Calculated properties

[DFT-LDA] TaNbN (P-3m1, #164), neutral H interstitial, 24-atom supercell, referenced to the pure elements (remark: doubtful: it includes the strain energy of another functional's geometry): energy of formation = -0.26 eV